DFT results

crystal  case  method  remark  result
rearranged form of amorphous HfO2 with F, then modified (added HF: 5.0 per nm²)  recoil ejection of HF from the surface, kick along the outward normal to the group HF as a whole, which has 1 F-Hf bond to the surface and whose F lies 2.49 Å below the highest atom, 1.19 nm² cell at 0 K, one trajectory after a recoil of 1.587 eV  r2SCAN molecular dynamics  may be off, as the trajectory didn't conserve energy well; a learned potential made the glass  atomic-sphere magnetic moment of the HF group at t = 136.3 fs 0.00 μB; atomic-sphere magnetic moment of the HF group at t = 166.3 fs 0.00 μB
amorphous In-Ga oxide (In:Ga = 1:5)  In atom (bonded to 5 O at 2.08 to 2.27 Å), defect-free, quenched sample 6  HSE06 on r2SCAN geometries  such values missed their lab check, which had only other elements; a learned potential made the glass  C_Q (e²qQ/h) of ¹¹⁵In -117 MHz
In-Zn-O in the amorphous phase (In:Zn at. ratio 1:3)  In atom (bonded to 5 O at 2.10 to 2.19 Å), defect-free, quenched sample 6  r2SCAN  such values missed their lab check, which had only other elements; a learned potential made the glass  C_Q (e²qQ/h) of ¹¹⁵In 147 MHz; η$_Q$ 0.83
hydroxylated hexagonal La$_2$O$_3$(0001) with a surface OH concentration of 10.0 × 10¹⁴ cm⁻²  Ta atom (in Cl4Ta; bonded to 4 Cl, and to O of the surface) of the adsorbed product of the step O-H* + TaCl5 → O-TaCl4* + HCl, coverage 0.83 per nm²  r2SCAN+rVV10  one of several forms of this termination; the surface is metastable, as it has a lower form; the product may have lower forms  minimum Ta–Cl bond length 2.35 Å; longest Ta–Cl bond 2.38 Å; Ta–O(surf) bond length 1.74 Å; perpendicular height above the outermost heavy atom of the adsorbate-free substrate 1.9 Å